First-principles data

Calculations on ordered GaP0.8As0.2 (I-4) with PBEsol yield a cell volume per atom of 21 Å^3/atom.

Calculations on SnB2TiSe6 (R-3) with r²SCAN yield a formation energy from the elements of -0.4 eV/atom.

With PET-MAD-S 1.6+D3(BJ) (machine-learned potential), we obtain for Fr2AgAsCl6 (Fm-3m) (-1.2% biaxial strain in the (001) plane) a cell volume per atom of 27 Å^3/atom.

Calculations on V2O (P-3m1) with HISS yield a density of electronic states g(E) within roughly 0.2 eV on either side of the Fermi level of 0.366 states/eV per atom and an avg. Fermi velocity vF of 3.936 10⁵ m/s.

With TASK, we obtain for BaPbMgO2Br2 (Cm) a calculated min. direct gap of 4.201 eV.

Calculations on MgCdZn (Imma) with MACE-MPA-0 (machine-learned potential) (remark: without LO-TO splitting) yield a highest phonon wavenumber at q = 0 (without LO–TO splitting) of 216 cm⁻¹.

Calculations on strontium metaborate (SrB2O4) (Cccm) with HSE06 yield a K0 of 101 GPa.

Calculations on NaICl2 (P63/mmc) with PBEsol yield a static relative permittivity of 7.

With PET-OMat-S (machine-learned potential), we obtain for L21 TaCo2Ga (-2.4% (001) biaxial strain) (remark: without LO-TO splitting) a highest phonon wavenumber at q = 0 (without LO–TO splitting) of 211 cm⁻¹.

With PET-OMAD-S (machine-learned potential), we obtain for Mg6IrCu2 (P-3m1) a formation energy from the elements of -0.1 eV/atom.

With PBEsol, we obtain for Ni2PdSi2 (P4/mbm) a C33 of 261.5 GPa, a C44 of 64.90 GPa, a Voigt-Reuss-Hill Poisson ratio ν_VRH of 0.340, a longitudinal acoustic velocity (polycrystalline average) of 6.231 km/s, a polycrystalline shear wave velocity of 3.068 km/s and a Debye temperature (elastic) of 450.1 K.

With AM05, we obtain for AgNi2Sn (P4/mmm) a cell volume per atom of 14 Å^3/atom.